DFT (r2SCAN) run on vanadyl molybdate, 2D form, +2% uniaxial strain in its plane, at right angles to a shortest lattice vector, other dimensions held finished: electron affinity χ = 5.59 eV
DFT (r2SCAN) run on Pb2SSe, sheet, +0.5% biaxial strain in its plane (remark: doubtful) finished: electron affinity χ = 2.74 eV
HSE06@PBE run on HfSO4, 2D form (remark: doubtful: the step to a band edge, which was taken from another method's bands, may not hold here) finished: electron affinity χ = 4.49 eV
BLYP run on Hf2PtS5Se, 2D form, +2% uniaxial strain in its plane, at right angles to a shortest lattice vector (remark: doubtful) finished: electron affinity χ = 4.62 eV
PBEsol+D3(BJ) run on antimony tritelluride, 2D form, +6% biaxial strain in its plane finished: electron affinity χ = 5.24 eV
PBEsol+D3(BJ) run on Al2SeS, 2D form finished: electron affinity χ = 4.05 eV
DFT (r2SCAN) run on NbWReS6, 2D form finished: electron affinity χ = 4.54 eV
PW91 run on dibismuth tritelluride, 2D form finished: electron affinity χ = 4.45 eV
DFT (PBE) run on MoSSe, 2D form (remark: doubtful) finished: electron affinity χ = 3.54 eV
HSE06@PBE run on gallium monotelluride, 2D form, +6% biaxial strain in its plane finished: electron affinity χ = 4.24 eV
DFT (r2SCAN) run on W3S5Se, 2D form (remark: doubtful) finished: electron affinity χ = 3.78 eV
DFT (r2SCAN) run on MoSeTe, 2D form (remark: doubtful) finished: electron affinity χ = 3.61 eV